First-principles data

With r²SCAN-D4//ωB97X-D3(BJ), we obtain for the fragmentation of gaseous ZnH(SiH3) into ZnH and SiH3⁻ upon electron capture (remark: not checked against measurements) a minimum energy thermochemically required for the reaction at 0 K of 1.49 eV.
With CCSD(T)//ωB97X-D3(BJ), we obtain for the gas-phase dissociative ionization e⁻ + AsHPh → AsPh⁺ + H + 2 e⁻ (remark: not checked against measurements) a minimum energy thermochemically required for the reaction at 0 K of 10.67 eV.
With PBE0-D3(BJ)//ωB97X-D3(BJ), we obtain for dissociative ionization of gaseous WF2Cl2 into WFCl2 + F⁺ + 2 e⁻ by electron impact (remark: not checked against measurements) a minimum energy thermochemically required for the reaction at 0 K of 22.35 eV.
Calculations on the gas-phase dissociative ionization e⁻ + CH2NH2 → CH2=NH⁺ + H + 2 e⁻ (parent molecule: aminomethyl radical) with B2GP-PLYP-D3(BJ)//ωB97X-D3(BJ) (remark: not checked against measurements) yield a minimum energy thermochemically required for the reaction at 0 K of 11.41 eV.
Calculations on the gas-phase dissociative ionization e⁻ + RuH2 → RuH⁺ + H + 2 e⁻ with B2GP-PLYP-D3(BJ)//ωB97X-D3(BJ) (remark: not checked against measurements; a ground state's spin is unsure) yield a minimum energy thermochemically required for the reaction at 0 K of 10.72 eV.
With CCSD(T)//ωB97X-D3(BJ), we obtain for the gas-phase dissociative electron attachment e⁻ + tBuOH → OtBu⁻ + H (parent molecule: tert-butanol) (remark: not checked against measurements) a minimum energy thermochemically required for the reaction at 0 K of 2.64 eV.
Calculations on the gas-phase dissociative electron attachment e⁻ + WCl5(NHMe) → WCl4(NHMe)⁻ + Cl with r²SCAN-D4//ωB97X-D3(BJ) (remark: not checked against measurements) yield a minimum energy thermochemically required for the reaction at 0 K of -0.32 eV.
With B2GP-PLYP-D3(BJ)//ωB97X-D3(BJ), we obtain for the gas-phase dissociative ionization e⁻ + HfCl(NH2) → Hf(NH2) + Cl⁺ + 2 e⁻ (remark: not checked against measurements; the spin-orbit correction may lower a closed shell slightly too much) a minimum energy thermochemically required for the reaction at 0 K of 18.14 eV.
With CCSD(T)//ωB97X-D3(BJ), we obtain for the dissociative attachment process e + AsO2Br → Br⁻ + AsO2 in the gas phase (remark: not checked against measurements) a minimum energy thermochemically required for the reaction at 0 K of -1.15 eV.
With B2GP-PLYP-D3(BJ)//ωB97X-D3(BJ), we obtain for the gas-phase ion-pair formation e⁻ + Si(NMe2)3(OEt) → Si(NMe2)2(OEt)⁺ + NMe2⁻ + e⁻ (remark: not checked against measurements) a minimum energy thermochemically required for the reaction at 0 K of 8.94 eV.
Calculations on the gas-phase dissociative ionization e⁻ + TeEtF → TeF⁺ + C2H5 + 2 e⁻ with CCSD(T)//ωB97X-D3(BJ) (remark: not checked against measurements) yield a minimum energy thermochemically required for the reaction at 0 K of 11.36 eV.
Calculations on the gas-phase dissociative electron attachment e⁻ + TiPhCl3 → TiCl3 + Ph⁻ with ωB97M-V//ωB97X-D3(BJ) (remark: not checked against measurements) yield a minimum energy thermochemically required for the reaction at 0 K of 1.37 eV.
With PBE0-D3(BJ)//ωB97X-D3(BJ), we obtain for the gas-phase dissociative electron attachment e⁻ + MoO(NMe2) → MoO⁻ + NMe2 (remark: not checked against measurements; a ground state's spin is unsure) a minimum energy thermochemically required for the reaction at 0 K of 2.60 eV.
With r²SCAN-D4//ωB97X-D3(BJ), we obtain for the gas-phase ion-pair formation e⁻ + YHEt2 → YEt2⁺ + H⁻ + e⁻ (remark: not checked against measurements) a minimum energy thermochemically required for the reaction at 0 K of 7.44 eV.
With CCSD(T)//ωB97X-D3(BJ), we obtain for the gas-phase dissociative electron attachment e⁻ + Hmmp → CH3OCHC(CH3)2OH + H⁻ (parent molecule: 1-methoxy-2-methyl-2-propanol) (remark: not checked against measurements) a minimum energy thermochemically required for the reaction at 0 K of 3.38 eV.
Calculations on the gas-phase ion-pair formation e⁻ + GeH3(NMe2) → GeH2(NMe2)⁺ + H⁻ + e⁻ with ωB97M-V//ωB97X-D3(BJ) (remark: not checked against measurements) yield a minimum energy thermochemically required for the reaction at 0 K of 9.02 eV.
With r²SCAN-D4//ωB97X-D3(BJ), we obtain for dissociative electron attachment to gas-phase TiOI2 yielding TiI2⁻ + O (remark: not checked against measurements; a ground state's spin is unsure) a minimum energy thermochemically required for the reaction at 0 K of 5.02 eV.
Calculations on dissociative ionization of gaseous InH2I into InH2 + I⁺ + 2 e⁻ by electron impact with ωB97M-V//ωB97X-D3(BJ) (remark: not checked against measurements) yield a minimum energy thermochemically required for the reaction at 0 K of 13.32 eV.
With CCSD(T)//ωB97X-D3(BJ), we obtain for dissociative ionization of gaseous MoO2Br into MoOBr + O⁺ + 2 e⁻ by electron impact (remark: not checked against measurements; a large triples correction) a minimum energy thermochemically required for the reaction at 0 K of 19.83 eV.
With ωB97M-V//ωB97X-D3(BJ), we obtain for the gas-phase dissociative electron attachment e⁻ + (CF3)2C=CH2 → CF3CCH2⁻ + CF3 (parent molecule: hexafluoroisobutene) (remark: not checked against measurements) a minimum energy thermochemically required for the reaction at 0 K of 2.65 eV.
Calculations on the gas-phase dissociative electron attachment e⁻ + BMeCl → BCl + CH3⁻ with CCSD(T)//ωB97X-D3(BJ) (remark: not checked against measurements) yield a minimum energy thermochemically required for the reaction at 0 K of 2.55 eV.
With CCSD(T)//ωB97X-D3(BJ), we obtain for dissociative ionization of gaseous SiF4 into SiF3 + F⁺ + 2 e⁻ by electron impact (remark: not checked against measurements) a minimum energy thermochemically required for the reaction at 0 K of 24.42 eV.
Calculations on the gas-phase dissociative ionization e⁻ + SiF2(NEt2) → SiF2 + NEt2⁺ (rearranged) + 2 e⁻ with ωB97M-V//ωB97X-D3(BJ) (remark: not checked against measurements) yield a minimum energy thermochemically required for the reaction at 0 K of 6.91 eV.
Calculations on the gas-phase dissociative electron attachment e⁻ + InH2(OSiMe3) → InH(OSiMe3)⁻ + H with CCSD(T)//ωB97X-D3(BJ) (remark: not checked against measurements) yield a minimum energy thermochemically required for the reaction at 0 K of 0.83 eV.